Computed values

Crystal, Space group, System, Theory, Remark, Principal component of the ¹⁰³Rh A tensor smallest in absolute value [MHz], Intermediate-magnitude principal value of the ¹⁰³Rh hyperfine tensor [MHz], Rhodium-103 principal hyperfine constant largest in magnitude [MHz], A_iso core-polarization term for ¹⁰³Rh [MHz]
β-Si3N4, P63/m, "Rh on Si's site, charge -1, spin 1, about C1 symmetry, nucleus: Rh with 4 N at 1.91 to 2.05 Å, part of the defect and with the most spin", hybrid DFT (HSE06), "transition-metal guests' couplings missed their lab check; the orbital term is left out, and may be large", 12.0, 26.8, 72.4, 12.3